{"compound": "Sc6BiSe3", "space_group": "P2_1/m", "method": "DFT-r2SCAN", "lattice constant a [Å]": 11.32, "cell parameter along the b axis [Å]": 3.874, "lattice parameter c [Å]": 11.50, "ρ [g cm⁻³]": 5.232, "average distance from each atom to its closest neighbor [Å]": 2.685, "β (conventional cell) [deg]": 115.7}
{"compound": "TiMo3Se8", "space_group": "Pmm2", "method": "r2SCAN+rVV10", "lattice constant a [Å]": 3.336, "cell parameter along the b axis [Å]": 12.93, "lattice parameter c [Å]": 5.816}
{"compound": "ordered W0.5Mo0.5Ni", "space_group": "P4/mmm", "system": "substitutional Ta impurity at the W site (Ta_W), 1 in 8", "method": "DFT-r2SCAN", "lattice constant a [Å]": 3.733, "lattice parameter c [Å]": 3.744, "⟨d⟩ from the doped site to its 12 NNs [Å]": 2.667, "relative change in volume per atom [%]": 0.410}
{"compound": "LaSc2In3", "space_group": "P4/mmm", "method": "DFT-r2SCAN", "lattice constant a [Å]": 3.655, "lattice parameter c [Å]": 11.24, "ρ [g cm⁻³]": 6.341, "average distance from each atom to its closest neighbor [Å]": 3.142, "shortest interatomic contact [Å]": 3.086}
{"compound": "Ag2InGa2Sn3", "space_group": "C222", "method": "DFT-r2SCAN", "remark": "doubtful: the k-mesh, or the interpolation on it, may be too coarse", "lattice constant a [Å]": 6.376, "cell parameter along the b axis [Å]": 8.491, "lattice parameter c [Å]": 6.567}
{"compound": "Sr2TeBr2", "space_group": "P-3m1", "method": "r2SCAN+D3(BJ)", "lattice constant a [Å]": 4.836, "lattice parameter c [Å]": 8.661}
{"compound": "hafnium germanate", "space_group": "P-42_1m", "system": "substitutional Sb impurity at the Ge site (Sb_Ge), 1 in 4", "method": "DFT-r2SCAN", "lattice constant a [Å]": 4.685, "lattice parameter c [Å]": 6.243, "⟨d⟩ from the doped site to its 6 NNs [Å]": 2.091, "relative change in volume per atom [%]": 4.732}
{"compound": "PtTe", "space_group": "P6_3/mmc", "system": "substitutional Li impurity at the Pt site (Li_Pt), 1 in 16", "method": "DFT-r2SCAN", "lattice constant a [Å]": 4.231, "lattice parameter c [Å]": 5.662, "⟨d⟩ from the doped site to its 8 NNs [Å]": 2.859, "relative change in volume per atom [%]": 0.350}